First-principles data

Task: estimate the DFT-PBEsol result for a (101̄0)-oriented slab of boron nitride (BN) (thickness ≈ 9 Å).
Answer: electron affinity 2.71 eV